DFT results

Task: estimate the DFT (r2SCAN) result for Ta2V3Si in P63/mmc.
Answer: enthalpy of formation -0.37 eV per atom

In the lab, SnS2 (P-3m1) shows a formation enthalpy of -153.6 kJ/mol (298 K).
Q: What does r2SCAN+rVV10 give for cubic SnS2 in Fd-3m?
A: The enthalpy of formation is -0.52 eV per atom.

Q: What does r2SCAN+rVV10 give for Y2HgSe2S2 in P-3m1?
A: The enthalpy of formation is -1.63 eV per atom.

Task: estimate the r2SCAN+U result for Na3LiDy4Cu24O32 in Im-3.
Answer: enthalpy of formation -1.38 eV per atom

Q: What does r2SCAN+rVV10 give for orthorhombic CsCdThPSe2 in Cmc21?
A: The enthalpy of formation is -1.31 eV per atom.

Q: What does DFT (PBEsol) give for monoclinic RbCa8Ga9Ta2WSi6O42 in C2?
A: The enthalpy of formation is -2.64 eV per atom.

Task: estimate the DFT (PBEsol) result for Ti5BSb3 in P63/mcm.
Answer: enthalpy of formation -0.68 eV per atom

Q: What does hybrid DFT (HSE06) give for cubic Li3La3Te2O12 in Ia-3d?
A: The enthalpy of formation is -2.39 eV per atom.

Task: estimate the DFT (r2SCAN) result for CaY2Be2Si2O10 in P21/c.
Answer: enthalpy of formation -3.37 eV per atom

Q: What does DFT (r2SCAN) give for tetragonal YPt5Si in P4/mmm?
A: The enthalpy of formation is -0.98 eV per atom.

Task: estimate the DFT (r2SCAN) result for monoclinic InNb3O8 in P21/m.
Answer: enthalpy of formation -2.63 eV per atom

Task: estimate the hybrid DFT (HSE06) result for orthorhombic Ge11S2 in Cmcm.
Answer: enthalpy of formation -0.06 eV per atom

Task: estimate the r2SCAN+rVV10 result for tetragonal ScOF in P4/mmm.
Answer: enthalpy of formation -3.95 eV per atom

Q: What does DFT (r2SCAN) give for tetragonal CaPm31N31S in I4mm?
A: The enthalpy of formation is -1.69 eV per atom.

Task: estimate the DFT (PBEsol) result for Ca2Rh6B in Fm-3m.
Answer: enthalpy of formation -0.30 eV per atom

Task: estimate the DFT (r2SCAN) result for ThHfZrN4 in Cmc21.
Answer: enthalpy of formation -1.87 eV per atom

Task: estimate the r2SCAN+U result for monoclinic La3Ga2CrO9 in C2.
Answer: enthalpy of formation -3.10 eV per atom

Task: estimate the rev-vdW-DF2 result for orthorhombic HfSe3 in Pbcn.
Answer: enthalpy of formation -1.01 eV per atom

Q: What does r2SCAN+U give for rhombohedral Y16Ni15ThO56 in R-3m?
A: The enthalpy of formation is -2.30 eV per atom.

Task: estimate the DFT (r2SCAN) result for orthorhombic K4Ba4Bi4HfSn3O24 in Fmmm.
Answer: enthalpy of formation -2.00 eV per atom

Task: estimate the r2SCAN+rVV10 result for triclinic In2Ti4O9 in P-1.
Answer: enthalpy of formation -2.83 eV per atom

Task: estimate the hybrid DFT (HSE06) result for cubic Ge20Si3 in Pm-3n.
Answer: enthalpy of formation 0.05 eV per atom

Q: What does DFT (r2SCAN) give for FeGa7(BAs4O16)(AsO4)5 in C2?
A: The enthalpy of formation is -1.63 eV per atom.

Task: estimate the DFT (r2SCAN) result for tetragonal Zr7RhIn2 in P4/mmm.
Answer: enthalpy of formation -0.38 eV per atom

Q: What does DFT (r2SCAN) give for CsTh2Te3 in P63/mmc?
A: The enthalpy of formation is -1.31 eV per atom.

Q: What does r2SCAN+rVV10 give for triclinic Mg3HfBe2B26 in P-1?
A: The enthalpy of formation is -0.15 eV per atom.

Task: estimate the DFT (r2SCAN) result for LiAlC in R-3m.
Answer: enthalpy of formation -0.23 eV per atom

Task: estimate the DFT (PBEsol) result for orthorhombic BaGe2.
Answer: enthalpy of formation -0.57 eV per atom

Q: What does DFT (PBEsol) give for tetragonal NaTi3Ru2IrAlBi in I-4m2?
A: The enthalpy of formation is -0.65 eV per atom.

Q: What does DFT (r2SCAN) give for triclinic Ba24AuIn16P31 in P1?
A: The enthalpy of formation is -1.01 eV per atom.

Q: What does DFT (r2SCAN) give for AlTi2Nb26S48 in P-31m?
A: The enthalpy of formation is -1.34 eV per atom.

Task: estimate the DFT (r2SCAN) result for cubic Mg4Al6O12Te in I-43m.
Answer: enthalpy of formation -3.03 eV per atom